Simulation summary

When the decomposition of *HCOOH to *HCO and *OH on (CH₃)₃CN-modified Mo(321) ((CH₃)₃CN coverage 3.0 nm⁻²) (surface cell area 1.67 nm²) is calculated with rev-vdW-DF2 (remark: not checked against measurements; the layer rearranges into a lower form than its reference; the layer has a lower arrangement that the search missed; the search may have missed a lower arrangement of the layer), the reaction energy for separately adsorbed reactants and products is -1.84 eV.

When the reaction PF* → F* + P* on Rh(100) is calculated with rev-vdW-DF2 (remark: not checked against measurements), the reaction energy for separately adsorbed reactants and products is 0.43 eV.